Computed values

Within transition-state theory on r2SCAN+rVV10, the reaction C4H9O3P* + H* + H2O → BuPO3H2 + OH* at a full inhibitor layer of butylphosphonic acid (bound by BuPO3H2 → PC4H10O3* + H*; 2.8 per nm²) on wurtzite-structure (B4) CoO(0001) with 5.7 bridging OH per nm², standing in for the native oxide of cobalt (surface cell area 1.40 nm², p = 10 Pa) (remark: this method missed its lab check on layers' densities and losses; a higher saddle may lie on the way; an unconfirmed saddle; includes a rearrangement of the surface; with estimated vibrations) is found to have an activation energy for reaction out of the adsorbed state from the Arrhenius equation at 250 °C of 1.22 eV, a log10 of the prefactor of the reaction from the adsorbed state in s⁻¹ at 250 °C of 15.4 and a common logarithm of the forward reaction rate coefficient (per second, from the adsorbed state) at 250 °C of 3.6. The reaction [C6H6N]* + Si(OH)(OtBu)3 → OH* + [C6H6N]Si(OtBu)3* (Si(OH)(OtBu)3 = tris(tert-butoxy)(hydroxy)silane) at a full inhibitor layer of aniline (bound by aniline → C6H6N* + ½ H2; 1.9 per nm²) on clean Ru(0001) (A = 1.57 nm² per cell) was studied in optB88-vdW//r2SCAN+rVV10 (remark: not checked against measurements; an unconfirmed saddle), where its apparent activation energy relative to the separated reactants equals -0.19 eV and its activation barrier relative to the adsorbed state equals 1.53 eV. The reaction [C4H9S]* + TiBr4 → Br* + [C4H9S]TiBr3 at a full inhibitor layer of butanethiol (bound by BuSH → C4H9S* + ½ H2; 5.6 per nm²) on clean TiN(100) (surface cell area 1.78 nm², p = 10 Pa) was studied in transition-state theory on r2SCAN+rVV10 (remark: not checked against measurements; a higher saddle may lie on the way; from a constrained structure, not a true saddle; the reference layer relaxed to a lower form; the top may be a constrained point on the way into the layer; with estimated vibrations), where its activation energy for reaction out of the adsorbed state from the Arrhenius equation at 400 °C equals 2.72 eV, its log10 of the prefactor of the reaction from the adsorbed state in s⁻¹ at 400 °C equals 12.0, its common logarithm of the forward reaction rate coefficient (per second, from the adsorbed state) at 400 °C equals -8.3 and its log10 of the reactive sticking probability at 400 °C equals -23.1. (cyclopentadienyl)tris(dimethylamido)zirconium adsorbed on a full inhibitor layer of (dimethylamino)trimethylsilane (bound by SiMe3(NMe2) + H* → SiC3H9* + C2H7N; 2.5 per nm²), less one molecule per cell, on amorphous HfO₂ surface with an OH density of 6.7 nm⁻² (A = 1.19 nm² per cell) was studied in ωB97M-V//r2SCAN+rVV10 (remark: not checked against measurements; one patch of a glass that a learned potential made), where its non-dissociative adsorption energy (negative if bound) equals -1.29 eV. Within transition-state theory on r2SCAN+rVV10, the reaction MoO2(acac)2 → MoO(acac)2* + O* (MoO2(acac)2 = bis(acetylacetonato)dioxomolybdenum) at a full inhibitor layer of butanethiol (bound by BuSH → C4H9S* + ½ H2; 6.1 per nm²), less one molecule per cell, on bare W(110) (1.48 nm² cell, gas at 10 Pa) (remark: not checked against measurements; from a constrained structure, not a true saddle; the inhibitors move aside, over an unknown barrier; the reference layer relaxed to a lower form; the top may be a constrained point on the way into the layer; with estimated vibrations) is found to have a log10 of the prefactor of the reaction from the adsorbed state in s⁻¹ at 250 °C of 12.1 and a common logarithm of the forward reaction rate coefficient (per second, from the adsorbed state) at 250 °C of -19.0. Within transition-state theory on r2SCAN+rVV10, the reaction N-H* + Ru(EtCp)2 → N-Ru(EtCp)* + EtCpH (Ru(EtCp)2 = bis(ethylcyclopentadienyl)ruthenium) at a full inhibitor layer of butanethiol (bound by BuSH + NH2* → C4H9S* + NH3; 3.4 per nm²), less one molecule per cell, on Si(100)-(2×1), with one NH2 and one H on each dimer, and every NH2 on the same side of the row (1.18 nm² cell, gas at 10 Pa) (remark: not checked against measurements; crowded by its periodic images; with estimated vibrations) is found to have a log10(net TOF / s⁻¹) at 150 °C, without competing reactions of -31.5, a log10(net TOF / s⁻¹) at 250 °C, without competing reactions of -26.1 and a log10(net TOF / s⁻¹) at 350 °C, without competing reactions of -22.4. Within RPBE//r2SCAN+rVV10, the reaction MoO2Br2 → MoO2Br* + Br* on bare TaN(100) (cubic, distorted) (A = 1.54 nm² per cell) (remark: not checked against measurements; a structure isn't fully relaxed; its electronic state is in doubt; other bonds change too; the ideal slab's distortion is peculiar to this cell) is found to have a reaction energy from the separated reactants to the adsorbed products, with the surface annealed of -3.78 eV. Within HSE06-D3(BJ)//r2SCAN+rVV10, the reaction Si-H* + Hf(MeCp)2Me(OMe) → Si-OMe* + HfH(MeCp)2Me (Hf(MeCp)2Me(OMe) = methoxo(methyl)bis(methylcyclopentadienyl)hafnium) on α-cristobalite SiO₂(101) surface with 4.9 Si-H groups per nm² (A = 1.63 nm² per cell) (remark: not checked against measurements) is found to have a reaction energy with the products still adsorbed, referenced to the separated reactants of -0.50 eV, an overall reaction energy, separated reactants to separated products of 0.21 eV and a desorption energy of the gaseous by-product of 0.71 eV. Within optB88-vdW//r2SCAN+rVV10, bis(ethylcyclopentadienyl)ruthenium adsorbed on a full inhibitor layer of acetic acid (bound by AcOH + OH* → C2H3O2* + H2O; 3.8 per nm²), less one molecule per cell, on disordered RuO₂ on Ru(0001) with an OH density of 3.8 nm⁻² (ruthenium native-oxide model) (A = 1.57 nm² per cell) (remark: not checked against measurements; a better pose may have been missed; its electronic state is in doubt; one patch of a glass that a learned potential made; the reference layer relaxed to a lower form) is found to have a non-dissociative adsorption energy (negative if bound) of -1.13 eV. Within transition-state theory on rev-vdW-DF2//r2SCAN+rVV10, the reaction MoF6 → MoF4* + F* + F* at a full inhibitor layer of butanethiol (bound by BuSH → C4H9S* + ½ H2; 5.9 per nm²) on clean Mo(110) (surface cell area 1.54 nm², p = 10 Pa) (remark: not checked against measurements; each molecule is taken to wait as the bound ion; from a constrained structure, not a true saddle; the adsorbed precursor is ionized, so this holds only at about one per cell; the inhibitors move aside, over an unknown barrier; the top may be a constrained point on the way into the layer; with estimated vibrations) is found to have an activation energy for reaction out of the adsorbed state from the Arrhenius equation at 400 °C of 1.82 eV, a common logarithm of the forward reaction rate coefficient (per second, from the adsorbed state) at 400 °C of -1.4 and a log10(r_fwd / s⁻¹) per site at 400 °C, reverse reaction neglected of -4.2. Within transition-state theory on rev-vdW-DF2//r2SCAN+rVV10, the reaction Ru(C6H6)(chd·H)* + H2 → RuH(C6H6)* + chd·H2 on amorphous MoO3 with 4.1 OH per nm² (a model of molybdenum's native oxide), carrying the product of O-H* + Ru(C6H6)(chd) → O-Ru(C6H6)(chd·H)* (surface cell area 1.46 nm², p = 10 Pa) (remark: not checked against measurements; a lower path may exist; one patch of a glass that a learned potential made; the precursor's own reaction is doubtful; with estimated vibrations) is found to have a log10(net TOF / s⁻¹) at 150 °C, without competing reactions of -15.1, a log10(net TOF / s⁻¹) at 250 °C, without competing reactions of -11.6, a log10(net TOF / s⁻¹) at 350 °C, without competing reactions of -9.3 and a log10(net TOF / s⁻¹) at 450 °C, without competing reactions of -7.6. Within optB88-vdW//r2SCAN+rVV10, the reaction Ru(cymene)(chd·H)* + H2 → RuH(cymene)* + chd·H2 on β-Si3N4(0001) with 6.0 OH and 6.0 NH per nm², carrying the product of O-H* + Ru(cymene)(chd) → O-Ru(cymene)(chd·H)* (A = 1.50 nm² per cell) (remark: not checked against measurements; the slab has a lower form) is found to have a reaction energy with the products still adsorbed, referenced to the separated reactants of -0.26 eV, an overall reaction energy, separated reactants to separated products of 0.31 eV, a net reaction energy with reactants and products at infinite separation and the surface annealed of 0.17 eV and a desorption energy of the gaseous by-product of 0.57 eV. Within ωB97M-V//r2SCAN+rVV10, the reaction O-[C3H9Si]* + ZnEt2 → O-ZnEt* + [C3H9Si]Et (ZnEt2 = diethylzinc) at a full inhibitor layer of (dimethylamino)trimethylsilane (bound by SiMe3(NMe2) + H* → SiC3H9* + C2H7N; 2.7 per nm²) on amorphous Al₂O₃ surface with an OH density of 7.2 nm⁻² (A = 1.11 nm² per cell) (remark: not checked against measurements; one patch of a glass that a learned potential made; the slab has a lower form) is found to have an apparent activation energy relative to the separated reactants of 1.14 eV, an activation barrier relative to the adsorbed state of 1.95 eV, a reaction energy with the products still adsorbed, referenced to the separated reactants of -0.26 eV and an overall reaction energy, separated reactants to separated products of 0.50 eV. H2 adsorbed on hydroxylated monoclinic ZrO2(-111), with 4.5 bridging OH per nm², carrying the product of Mo(C6H6)2 → Mo(C6H6)* + C6H6 (1.33 nm² cell) was studied in r2SCAN+rVV10 (remark: the precursor's own reaction is doubtful), where its minimum H(molecule)–Zr(surface) distance equals 3.29 Å and its net Bader charge of the adsorbed molecule equals -0.01 e. Within transition-state theory on rev-vdW-DF2//r2SCAN+rVV10, the reaction Co(CO)3(NO) → Co(CO)3* + NO* on clean Co(0001) (surface cell area 0.84 nm², p = 10 Pa) (remark: this method missed its lab check on sticking probabilities; the product can fall back, so it assumes a further step that takes 1 s; with estimated vibrations) is found to have a log10(net TOF / s⁻¹) at 150 °C, without competing reactions of -0.8, a log10(net TOF / s⁻¹) at 250 °C, without competing reactions of -0.6, a log10(net TOF / s⁻¹) at 350 °C, without competing reactions of -0.4 and a log10(net TOF / s⁻¹) at 450 °C, without competing reactions of -0.3. Within HSE06-D3(BJ)//r2SCAN+rVV10, the reaction Ge-H* + MoO2Cl2 → Ge-Cl* + MoHO2Cl on Ge(100) (2×1) reconstructed surface with every dimer atom capped by one H (A = 1.28 nm² per cell) (remark: r2SCAN+rVV10 missed its lab check on barriers) is found to have an activation barrier relative to the adsorbed state of 0.84 eV and an apparent activation energy relative to the separated reactants of 0.16 eV.